## [Cd(C3H4N2)(H2O)5]²⁺ in aqueous solution, octahedral, singlet, ligand bound by 1 ring N, protonated at ring N; ligand, in any protonation state: imidazole
B3LYP-D4/C-PCM with 12 explicit outer waters results
mean bond length from Cd to the ligand's ring N: 2.272 Å
mean bond length from Cd to water: 2.368 Å
number of hydrogen bonds donated to the outer waters: 10
number of hydrogen bonds accepted from the outer waters: 3